When an O atom (bonded to 2 In and 1 Ga at 1.87 to 2.15 Å) in low-density non-crystalline InGaZnO4 (mass density 4.75 g/cm³) (defect-free, quenched sample 8) is calculated with HSE06 on r2SCAN geometries (remark: such values missed their lab check; a learned potential made the glass), the C_Q (e²qQ/h) of ¹⁷O is 4.99 MHz.